First-principles data

Within HSE06, MnCr2SiSe6 (space group R3) is found to have a computed energy band gap of 0.76 eV. In₇GaSe₄S₄ (space group P3m1) was studied in evGW0@r2SCAN, where its computed energy band gap equals 1.56 eV.